First-principles data

r2SCAN meta-GGA run on PdTe2 [P-3m1] finished: middle principal plasma frequency normalised by the highest = 1, flat-surface solar absorptance = 24 %, plasmonic FOM (−Re ε/Im ε) at 1064 nm = 0.33, reflectivity at 1064 nm = 71 %, polarization contrast in reflectance at 1064 nm = 8 points
r2SCAN meta-GGA run on ThNiAl [#189] finished: middle principal plasma frequency normalised by the highest = 0.61, flat-surface solar absorptance = 39 %, visible light transmittance of a film 200 nm thick = 0.00 %, plasmonic FOM (−Re ε/Im ε) at 555 nm = 0.04, reflectivity at 555 nm = 55 %, polarization contrast in reflectance at 555 nm = 5 points
r2SCAN+rVV10 run on Nb5Sb4 [#87] finished: middle principal plasma frequency normalised by the highest = 0.86, flat-surface solar absorptance = 46 %, visible light transmittance of a film 10 nm thick = 25 %, plasmonic FOM (−Re ε/Im ε) at 633 nm = 0.00, reflectivity at 633 nm = 50 %, polarization contrast in reflectance at 633 nm = 3 points
r2SCAN+rVV10 run on NaZn4Sb3 [P63/mmc] (remark: only rough, in a semimetal) finished: middle principal plasma frequency normalised by the highest = 1
r2SCAN+D4 run on Sc4SbTe3 [P63/mmc] finished: middle principal plasma frequency normalised by the highest = 1, flat-surface solar absorptance = 60 %
r2SCAN meta-GGA run on Sc6MgNi2 [#71] finished: middle principal plasma frequency normalised by the highest = 0.78, flat-surface solar absorptance = 42 %, visible light transmittance of a film 10 nm thick = 30 %, plasmonic FOM (−Re ε/Im ε) at 250 nm = 0.236, reflectivity at 250 nm = 38 %, polarization contrast in reflectance at 250 nm = 10 points
r2SCAN meta-GGA run on NiCuAl [P4mm] finished: middle principal plasma frequency normalised by the highest = 1, flat-surface solar absorptance = 33 %, visible light transmittance of a film 200 nm thick = 0.00 %, plasmonic FOM (−Re ε/Im ε) at 555 nm = 0.51, reflectivity at 555 nm = 55 %, polarization contrast in reflectance at 555 nm = 2 points
r2SCAN+rVV10 run on Y4HgTe3 [#166] finished: middle principal plasma frequency normalised by the highest = 0.86, flat-surface solar absorptance = 49 %, visible light transmittance of a film 10 nm thick = 61 %, plasmonic FOM (−Re ε/Im ε) at 633 nm = 0.56, reflectivity at 633 nm = 49 %, polarization contrast in reflectance at 633 nm = 0 points
r2SCAN meta-GGA run on A15 V3Co finished: middle principal plasma frequency normalised by the highest = 1, flat-surface solar absorptance = 31 %, visible light transmittance of a film 10 nm thick = 10 %, plasmonic FOM (−Re ε/Im ε) at 633 nm = 0.268, reflectivity at 633 nm = 70 %, polarization contrast in reflectance at 633 nm = 0 points
r2SCAN meta-GGA run on Sc2Mo [#129] finished: middle principal plasma frequency normalised by the highest = 1, flat-surface solar absorptance = 42 %, visible light transmittance of a film 10 nm thick = 26 %, plasmonic FOM (−Re ε/Im ε) at 633 nm = 0.00, reflectivity at 633 nm = 51 %, polarization contrast in reflectance at 633 nm = 6 points
r2SCAN meta-GGA run on GaMoO2 [P2/c] finished: middle principal plasma frequency normalised by the highest = 0.63, flat-surface solar absorptance = 46 %, visible light transmittance of a film 200 nm thick = 0.00 %, plasmonic FOM (−Re ε/Im ε) at 555 nm = 0.43, reflectivity at 555 nm = 56 %, polarization contrast in reflectance at 555 nm = 48 points
r2SCAN+rVV10 run on rock-salt PaN finished: middle principal plasma frequency normalised by the highest = 1, flat-surface solar absorptance = 48 %, visible light transmittance of a film 200 nm thick = 0.00 %, plasmonic FOM (−Re ε/Im ε) at 555 nm = 0.43, reflectivity at 555 nm = 51 %, polarization contrast in reflectance at 555 nm = 0 points
r2SCAN meta-GGA run on ZrZn2Ge2 [Cmcm] finished: middle principal plasma frequency normalised by the highest = 0.99, flat-surface solar absorptance = 39 %, visible light transmittance of a film 10 nm thick = 13 %, plasmonic FOM (−Re ε/Im ε) at 633 nm = 0.00, reflectivity at 633 nm = 59 %, polarization contrast in reflectance at 633 nm = 9 points
r2SCAN meta-GGA run on FeCo5Ga4 [#123] finished: middle principal plasma frequency normalised by the highest = 1, flat-surface solar absorptance = 46 %, visible light transmittance of a film 10 nm thick = 22 %, plasmonic FOM (−Re ε/Im ε) at 633 nm = 0.00, reflectivity at 633 nm = 51 %, polarization contrast in reflectance at 633 nm = 2 points
r2SCAN meta-GGA run on Ba2Cu3Sn5 [#72] finished: middle principal plasma frequency normalised by the highest = 1, flat-surface solar absorptance = 40 %, visible light transmittance of a film 10 nm thick = 25 %, plasmonic FOM (−Re ε/Im ε) at 633 nm = 0.07, reflectivity at 633 nm = 54 %, polarization contrast in reflectance at 633 nm = 13 points
r2SCAN meta-GGA run on Fe7Co2 [#164] finished: middle principal plasma frequency normalised by the highest = 1, flat-surface solar absorptance = 38 %, visible light transmittance of a film 10 nm thick = 22 %, plasmonic FOM (−Re ε/Im ε) at 633 nm = 0.08, reflectivity at 633 nm = 56 %, polarization contrast in reflectance at 633 nm = 1 points
r2SCAN+D4 run on Zr3Se [#86] finished: middle principal plasma frequency normalised by the highest = 1, flat-surface solar absorptance = 41 %
r2SCAN meta-GGA run on Hf2SnN MAX phase finished: middle principal plasma frequency normalised by the highest = 1, flat-surface solar absorptance = 38 %, visible light transmittance of a film 10 nm thick = 21 %, plasmonic FOM (−Re ε/Im ε) at 633 nm = 0.00, reflectivity at 633 nm = 50 %, polarization contrast in reflectance at 633 nm = 1 points
r2SCAN meta-GGA run on FeSiB [#63] finished: middle principal plasma frequency normalised by the highest = 0.96, flat-surface solar absorptance = 46 %, visible light transmittance of a film 200 nm thick = 0.00 %, plasmonic FOM (−Re ε/Im ε) at 555 nm = 0.00, reflectivity at 555 nm = 44 %, polarization contrast in reflectance at 555 nm = 5 points
r2SCAN+rVV10 run on TiTa6Mo5 [#65] finished: middle principal plasma frequency normalised by the highest = 0.86, flat-surface solar absorptance = 34 %, visible light transmittance of a film 10 nm thick = 26 %, plasmonic FOM (−Re ε/Im ε) at 633 nm = 0.15, reflectivity at 633 nm = 54 %, polarization contrast in reflectance at 633 nm = 3 points
r2SCAN meta-GGA run on Ti2In2N [#166] finished: middle principal plasma frequency normalised by the highest = 1, flat-surface solar absorptance = 38 %, visible light transmittance of a film 200 nm thick = 0.00 %, plasmonic FOM (−Re ε/Im ε) at 555 nm = 0.00, reflectivity at 555 nm = 61 %, polarization contrast in reflectance at 555 nm = 8 points
r2SCAN+rVV10 run on Fe3Ge [#221] finished: middle principal plasma frequency normalised by the highest = 1, flat-surface solar absorptance = 38 %, visible light transmittance of a film 10 nm thick = 23 %, plasmonic FOM (−Re ε/Im ε) at 633 nm = 0.30, reflectivity at 633 nm = 63 %, polarization contrast in reflectance at 633 nm = 0 points
r2SCAN meta-GGA run on L21 Rh2MnGe finished: middle principal plasma frequency normalised by the highest = 1, flat-surface solar absorptance = 50 %, visible light transmittance of a film 10 nm thick = 28 %, plasmonic FOM (−Re ε/Im ε) at 633 nm = 0.00, reflectivity at 633 nm = 46 %, polarization contrast in reflectance at 633 nm = 0 points
r2SCAN meta-GGA run on A15 Mo3Si finished: middle principal plasma frequency normalised by the highest = 1, flat-surface solar absorptance = 37 %, visible light transmittance of a film 10 nm thick = 13 %, plasmonic FOM (−Re ε/Im ε) at 633 nm = 0.00, reflectivity at 633 nm = 59 %, polarization contrast in reflectance at 633 nm = 0 points
r2SCAN meta-GGA run on rhombohedral Ni3C finished: middle principal plasma frequency normalised by the highest = 0.82, flat-surface solar absorptance = 43 %, visible light transmittance of a film 200 nm thick = 0.00 %, plasmonic FOM (−Re ε/Im ε) at 555 nm = 0.00, reflectivity at 555 nm = 48 %, polarization contrast in reflectance at 555 nm = 6 points
r2SCAN meta-GGA run on MnP-type WP [Pnma] finished: middle principal plasma frequency normalised by the highest = 0.93, flat-surface solar absorptance = 45 %, visible light transmittance of a film 200 nm thick = 0.00 %, plasmonic FOM (−Re ε/Im ε) at 555 nm = 0.00, reflectivity at 555 nm = 53 %, polarization contrast in reflectance at 555 nm = 4 points
r2SCAN+rVV10 run on Nb5Mo [#123] finished: middle principal plasma frequency normalised by the highest = 1, flat-surface solar absorptance = 31 %, visible light transmittance of a film 200 nm thick = 0.00 %, plasmonic FOM (−Re ε/Im ε) at 555 nm = 0.06, reflectivity at 555 nm = 57 %, polarization contrast in reflectance at 555 nm = 1 points
r2SCAN meta-GGA run on Ni2O3 [R-3c] finished: middle principal plasma frequency normalised by the highest = 1, flat-surface solar absorptance = 53 %, visible light transmittance of a film 10 nm thick = 41 %, plasmonic FOM (−Re ε/Im ε) at 633 nm = 0.00, reflectivity at 633 nm = 32 %, polarization contrast in reflectance at 633 nm = 2 points
r2SCAN meta-GGA run on Sc6Fe2Al [Immm] finished: middle principal plasma frequency normalised by the highest = 0.87, flat-surface solar absorptance = 44 %, visible light transmittance of a film 200 nm thick = 0.00 %, plasmonic FOM (−Re ε/Im ε) at 555 nm = 0.13, reflectivity at 555 nm = 54 %, polarization contrast in reflectance at 555 nm = 7 points
r2SCAN meta-GGA run on anti-CdI2-type Ta2C finished: middle principal plasma frequency normalised by the highest = 0.91, flat-surface solar absorptance = 46 %, visible light transmittance of a film 200 nm thick = 0.00 %, plasmonic FOM (−Re ε/Im ε) at 555 nm = 0.00, reflectivity at 555 nm = 50 %, polarization contrast in reflectance at 555 nm = 3 points
r2SCAN+rVV10 run on Ca4MgSn3 [#140] finished: middle principal plasma frequency normalised by the highest = 0.53, flat-surface solar absorptance = 54 %, visible light transmittance of a film 200 nm thick = 0.00 %, plasmonic FOM (−Re ε/Im ε) at 555 nm = 0.00, reflectivity at 555 nm = 51 %, polarization contrast in reflectance at 555 nm = 0 points
r2SCAN meta-GGA run on Hf2CuAl3 [#166] finished: middle principal plasma frequency normalised by the highest = 0.96, flat-surface solar absorptance = 45 %, visible light transmittance of a film 10 nm thick = 22.9 %, plasmonic FOM (−Re ε/Im ε) at 555 nm = 0.00, reflectivity at 555 nm = 50 %, polarization contrast in reflectance at 555 nm = 5 points